Simulation summary

[r2SCAN+rVV10] polar o-HfO₂ co-doped on the cation sublattice with Si (6.25%) and Ti (6.25%), fully relaxed (zero stress), one Hf₂₈Si₂Ti₂O₆₄ SQS realization, single ferroelectric domain, Voigt axes 1 ∥ long lattice vector and 3 ∥ P counted from fluorite (remark: not checked against measurements; the polar phase is strongly distorted; uncertain, as one strain is very soft): piezoelectric charge constant d33 = -8.4 pm/V, piezoelectric charge constant d31 = -15.7 pm/V, piezoelectric charge constant d32 = 4.6 pm/V, piezoelectric charge constant d15 = -13.0 pm/V, piezoelectric charge constant d24 = 9.3 pm/V
[hybrid DFT (HSE06)] polar o-ZrO₂ co-doped on the cation sublattice with Sr (6.25%) and W (6.25%), fully relaxed (zero stress), one Zr₂₈Sr₂W₂O₆₄ SQS realization, single ferroelectric domain, Voigt axes 1 ∥ long lattice vector and 3 ∥ P counted from fluorite (remark: not checked against measurements; uncertain, as one strain is very soft): piezoelectric charge constant d33 = -2.4 pm/V, piezoelectric charge constant d31 = -10.7 pm/V, piezoelectric charge constant d32 = -2.8 pm/V, piezoelectric charge constant d15 = -8.2 pm/V, piezoelectric charge constant d24 = 9.3 pm/V
[r2SCAN+rVV10] Pca2₁ HfO₂ with 12.5% La on cation sites and compensating vacancies on 3.12% of O sites, dopants filling adjacent cation planes perpendicular to the b axis in turn, no applied stress, Hf₂₈La₄O₆₂ model cell, single-domain crystal, axis convention: 1 the longest axis, 3 parallel to P on the fluorite-referenced branch (remark: not checked against measurements): piezoelectric charge constant d33 = -2.8 pm/V, piezoelectric charge constant d31 = -2.1 pm/V, piezoelectric charge constant d32 = -2.8 pm/V, piezoelectric charge constant d15 = -2.3 pm/V, piezoelectric charge constant d24 = 4.9 pm/V, d33,f (clamped film, along c) = -4.41 pm/V
[r2SCAN+rVV10] polar Pca2₁ phase of HfO₂ with 6.25 cat.% Tm and compensating vacancies on 1.56% of O sites, fully relaxed (zero stress), one Hf₃₀Tm₂O₆₃ SQS realization, single ferroelectric domain, Voigt axes 1 ∥ long lattice vector and 3 ∥ P counted from fluorite (remark: not checked against measurements): piezoelectric charge constant d33 = -2.1 pm/V, piezoelectric charge constant d31 = -2.0 pm/V, piezoelectric charge constant d32 = -2.0 pm/V, piezoelectric charge constant d15 = -2.1 pm/V, piezoelectric charge constant d24 = 6.6 pm/V, d33,f (clamped film, along c) = -3.33 pm/V
[DFT (r2SCAN)] o-HfO₂ (Pca2_1) anion-doped with Se on 1.56% of the anion sublattice, no applied stress, Hf₃₂O₆₃Se model cell, single-domain crystal, axis convention: 1 the longest axis, 3 parallel to P on the fluorite-referenced branch (remark: not checked against measurements): piezoelectric charge constant d33 = -1.8 pm/V, piezoelectric charge constant d31 = -3.7 pm/V, piezoelectric charge constant d32 = -1.9 pm/V, piezoelectric charge constant d15 = -3.4 pm/V, piezoelectric charge constant d24 = 7.4 pm/V, d33,f (clamped film, along c) = -3.48 pm/V
[DFT (LDA)] polar orthorhombic (Pca21) HfO2 with Mg on 3.12% of the cation sites and W on 3.12% of the cation sites, stress-free, one quasi-random Hf30MgWO64 cell, single domain, axis 1 the long one and 3 along the polarization as counted from fluorite (remark: not checked against measurements): piezoelectric charge constant d33 = -2.5 pm/V, piezoelectric charge constant d31 = -2.2 pm/V, piezoelectric charge constant d32 = -1.7 pm/V, piezoelectric charge constant d15 = -2.0 pm/V, piezoelectric charge constant d24 = 7.6 pm/V, d33,f (clamped film, along c) = -3.72 pm/V
[DFT (PBEsol)] polar o-ZrO₂ co-doped on the cation sublattice with Ba (6.25%) and Ta (12.5%), fully relaxed (zero stress), one Zr₂₆Ta₄Ba₂O₆₄ SQS realization, single ferroelectric domain, Voigt axes 1 ∥ long lattice vector and 3 ∥ P counted from fluorite (remark: not checked against measurements): piezoelectric charge constant d33 = -2.3 pm/V, piezoelectric charge constant d31 = -4.7 pm/V, piezoelectric charge constant d32 = -4.7 pm/V, piezoelectric charge constant d15 = -4.3 pm/V, piezoelectric charge constant d24 = 8.1 pm/V, d33,f (clamped film, along c) = -5.29 pm/V
[DFT (LDA)] polar orthorhombic (Pca21) HfO2 with S on 3.12% of the anion sites, stress-free, Hf32O62S2 cell, single domain, axis 1 the long one and 3 along the polarization as counted from fluorite (remark: not checked against measurements): piezoelectric charge constant d33 = -3.4 pm/V, piezoelectric charge constant d31 = -0.7 pm/V, piezoelectric charge constant d32 = -2.0 pm/V, piezoelectric charge constant d15 = -1.4 pm/V, piezoelectric charge constant d24 = 8.4 pm/V, d33,f (clamped film, along c) = -4.37 pm/V
[r2SCAN+rVV10] polar orthorhombic (Pca21) HfO2 with Se on 6.25% of the anion sites, stress-free, Hf32O60Se4 cell, single domain, axis 1 the long one and 3 along the polarization as counted from fluorite (remark: not checked against measurements): piezoelectric charge constant d33 = -4.6 pm/V, piezoelectric charge constant d31 = -2.8 pm/V, piezoelectric charge constant d32 = 1.6 pm/V, piezoelectric charge constant d15 = -0.9 pm/V, piezoelectric charge constant d24 = 6.0 pm/V, d33,f (clamped film, along c) = -4.84 pm/V
[r2SCAN+rVV10] layer-doped Pca21 HfO₂ (La cation fraction 6.25%, adjacent cation planes parallel to the ab plane filled in succession, charge compensated by vacancies on 1.56% of the O sublattice), no applied stress, Hf₃₀La₂O₆₃ model cell, single-domain crystal, axis convention: 1 the longest axis, 3 parallel to P on the fluorite-referenced branch (remark: not checked against measurements): piezoelectric charge constant d33 = -2.6 pm/V, piezoelectric charge constant d31 = -2.7 pm/V, piezoelectric charge constant d32 = -2.2 pm/V, piezoelectric charge constant d15 = -2.8 pm/V, piezoelectric charge constant d24 = 7.1 pm/V, d33,f (clamped film, along c) = -4.15 pm/V
[DFT (r2SCAN)] polar orthorhombic (Pca21) ZrO₂ with Y on 6.25% of the cation sites and H on 3.12% of the anion sites, fully relaxed (zero stress), one Zr₃₀Y₂O₆₂H₂ SQS realization, single ferroelectric domain, Voigt axes 1 ∥ long lattice vector and 3 ∥ P counted from fluorite (remark: not checked against measurements): piezoelectric charge constant d33 = -1.8 pm/V, piezoelectric charge constant d31 = -3.3 pm/V, piezoelectric charge constant d32 = -3.0 pm/V, piezoelectric charge constant d15 = -3.2 pm/V, piezoelectric charge constant d24 = 8.2 pm/V, d33,f (clamped film, along c) = -3.67 pm/V
[DFT (LDA)] polar orthorhombic (Pca21) Hf0.75Zr0.25O2 with Ge on 6.25% of the cation sites, stress-free, one quasi-random Hf23Zr7Ge2O64 cell, single domain, axis 1 the long one and 3 along the polarization as counted from fluorite (remark: not checked against measurements; uncertain, as one strain is very soft): piezoelectric charge constant d33 = -2.5 pm/V, piezoelectric charge constant d31 = -4.0 pm/V, piezoelectric charge constant d32 = -1.9 pm/V, piezoelectric charge constant d15 = -4.2 pm/V, piezoelectric charge constant d24 = 9.8 pm/V
[DFT (LDA)] wurtzite BeO with Zn on 25% of the cation sites, stress-free, one quasi-random Be36Zn12O48 cell, single domain (remark: not checked against measurements): piezoelectric charge constant d33 = 2.7 pm/V, piezoelectric charge constant d31 = -1.4 pm/V, piezoelectric charge constant d15 = -2.4 pm/V, d33,f (clamped film, along c) = 1.80 pm/V
[DFT (LDA)] wurtzite Zn₀.₆₇Mg₀.₃₃O with gallium substituted on 8.33% of cation sites and a compensating cation-vacancy concentration of 4.17% of cation sites, zero external stress, random alloy modelled by one Zn₂₆Mg₁₆Ga₄O₄₈ SQS, no domain walls (remark: the same calculation in r2SCAN+rVV10 missed its lab check): piezoelectric charge constant d33 = 27.7 pm/V, piezoelectric charge constant d31 = -11.1 pm/V, piezoelectric charge constant d15 = -11.3 pm/V, d33,f (clamped film, along c) = 12.36 pm/V
[r2SCAN+rVV10] polar o-Hf₀.₅Zr₀.₅O₂ co-doped on the cation sublattice with Ge (3.12%) and Ce (3.12%), fully relaxed (zero stress), one Hf₁₅Zr₁₅GeCeO₆₄ SQS realization, single ferroelectric domain, Voigt axes 1 ∥ long lattice vector and 3 ∥ P counted from fluorite (remark: not checked against measurements): piezoelectric charge constant d33 = -2.5 pm/V, piezoelectric charge constant d31 = -3.3 pm/V, piezoelectric charge constant d32 = -2.3 pm/V, piezoelectric charge constant d15 = -3.1 pm/V, piezoelectric charge constant d24 = 8.3 pm/V, d33,f (clamped film, along c) = -4.22 pm/V